Calculated properties

With optB86b-vdW, we obtain for ScPd9Ag2 (P4/mmm) an electronic DOS in a window of about ±0.4 eV centered on the Fermi energy of 0.850 states/eV per atom.

Calculations on iron incorporated on the platinum sublattice (site 3 of 3) in titanium vanadium platinum silicide TiVPt₃Si₅ (No. 156) (1 in every 9 substituted) with r2SCAN yield a substitution energy E_sub of 0.4 eV.

Calculations on La₃PSe₂ (No. 12) with PBEsol yield a formation energy of -1.9 eV/atom.

With r2SCAN, we obtain for the neutral aluminum vacancy (site 3 of 4) in indium gallium aluminum nitride In₃GaAl₄N₈ (No. 8) (32-atom supercell, elemental reference states) a formation energy E_f of 9.0 eV.